* amorphous HfO2 surface with OH at an areal density of 6.7 nm⁻², intact adsorbed HF, θ = 0.84 nm⁻²: r2SCAN on r2SCAN+rVV10 geometries (remark: one small patch, and a learned potential made the glass; partly dissociated, with a bond stretched by over 18%; at best metastable, as a reacted form is lower) ΔVL on adsorption with respect to the adsorbate-free substrate 0.35 eV
* pristine α-Al2O3(0001), intact adsorbed acetone, θ = 0.73 nm⁻²: r2SCAN on r2SCAN+rVV10 geometries ΔVL on adsorption with respect to the adsorbate-free substrate -1.00 eV